Calculated properties

Q: What does DD-RSH-CAM give for substitutional rhodium on the carbon site in 3C-silicon carbide (F-43m)?
A: The distance between Rh and its nearest neighbor Si in the +1 charge state is 2.17 Å, the off-center displacement of Rh (charge state +1) is 0.00 Å, the distance between Rh and its nearest neighbor Si in the 0 charge state is 2.20 Å and the off-center displacement of Rh (charge state 0) is 0.42 Å.

Task: estimate the HSE result for a substitutional rhodium dopant in silicon (Si).
Answer: distance between Rh and its nearest neighbor Si in the +1 charge state 2.35 Å, off-center displacement of Rh (charge state +1) 0.06 Å, distance between Rh and its nearest neighbor Si in the 0 charge state 2.31 Å, off-center displacement of Rh (charge state 0) 0.11 Å, distance between Rh and its nearest neighbor Si in the -1 charge state 2.26 Å and off-center displacement of Rh (charge state -1) 0.31 Å